Simulation summary

According to r²SCAN+rVV10, SiCl4 adsorbed on α-cristobalite SiO2(101) with 4.9 OCH3 per nm² (coverage 0.61 per nm², intact) (remark: not checked against measurements; distant slab atoms move, so it may depend on the cell's size; at best metastable, as a reacted form is lower in r2SCAN+rVV10) has a ΔE_ads (negative means binding) of -0.39 eV.